Calculated properties

Substitutional lithium on the sodium site in tetragonal As3 Be4 Na1 in P4/mmm, no. 123 (1 of 8 replaced) was studied in HSE06, where its calculated largest energy gap near the Fermi level equals 0.716 eV and its calculated E_LUMO − E_HOMO equals 0.716 eV.

Within MS-PBEl, the neutral oxygen interstitial in monoclinic As3 Ga5 N2 in C2, no. 5 (30-atom supercell) is found to have a calculated largest energy gap near the Fermi level of 0.666 eV and a calculated E_LUMO − E_HOMO of 0.666 eV.